## Li2TeS3 (space group No. 14)
a photovoltaic cell's simulation (drift-diffusion, with HSE06's gap and AMSET on r2SCAN's bands) results
ηPV (520 nm laser illumination): 39.9 %
PV cell fill factor under monochromatic laser light at 520 nm: 85 %
short-circuit current per unit incident power under 520 nm laser illumination: 406 mA/W
Voc under 520 nm laser irradiation: 1.16 V

## Ag2TeS3 (space group No. 9)
a photovoltaic cell's simulation (drift-diffusion, with HSE06's gap and AMSET on r2SCAN's bands) results
ηPV (520 nm laser illumination): 51.0 %
PV cell fill factor under monochromatic laser light at 520 nm: 86 %
short-circuit current per unit incident power under 520 nm laser illumination: 403 mA/W
Voc under 520 nm laser irradiation: 1.47 V

## SnLi2S3 (space group No. 15), light: 520, lifetime: 1, gap: HSE06, bands: semilocal, shift: -0.03
a photovoltaic cell's simulation (drift-diffusion from r2SCAN+rVV10 and HSE06, with an input set by hand) results
remark: with an input set by hand
ηPV (520 nm laser illumination): 2.93 %
Voc under 520 nm laser irradiation: 1.53 V
short-circuit current per unit incident power under 520 nm laser illumination: 34 mA/W
PV cell fill factor under monochromatic laser light at 520 nm: 56 %

## CdAg2GeTe2Se2 (space group No. 5)
a photovoltaic cell's simulation (drift-diffusion, with HSE06's gap and AMSET on r2SCAN's bands) results
ηPV (520 nm laser illumination): 11.4 %
PV cell fill factor under monochromatic laser light at 520 nm: 69 %
short-circuit current per unit incident power under 520 nm laser illumination: 413 mA/W
Voc under 520 nm laser irradiation: 0.40 V

## 2H-MoTe2 (space group No. 194)
a photovoltaic cell's simulation (drift-diffusion, with HSE06's gap and AMSET on r2SCAN's bands) results
ηPV (520 nm laser illumination): 24.0 %
PV cell fill factor under monochromatic laser light at 520 nm: 79 %
short-circuit current per unit incident power under 520 nm laser illumination: 418 mA/W
Voc under 520 nm laser irradiation: 0.73 V

## Ga3CuAs2Te2 (space group No. 115)
a photovoltaic cell's simulation (drift-diffusion, with HSE06's gap and AMSET on r2SCAN's bands) results
ηPV (520 nm laser illumination): 16.9 %
PV cell fill factor under monochromatic laser light at 520 nm: 75 %
short-circuit current per unit incident power under 520 nm laser illumination: 414 mA/W
Voc under 520 nm laser irradiation: 0.55 V

## AlZnSbTe (space group No. 160)
a photovoltaic cell's simulation (drift-diffusion, with HSE06's gap and AMSET on r2SCAN's bands) results
ηPV (520 nm laser illumination): 46.2 %
PV cell fill factor under monochromatic laser light at 520 nm: 86 %
short-circuit current per unit incident power under 520 nm laser illumination: 384 mA/W
Voc under 520 nm laser irradiation: 1.41 V

## Rb2SiS3 (space group C2/m)
a photovoltaic cell's simulation (drift-diffusion, with HSE06's gap and AMSET on r2SCAN's bands) results
ηPV (520 nm laser illumination): 0.00 %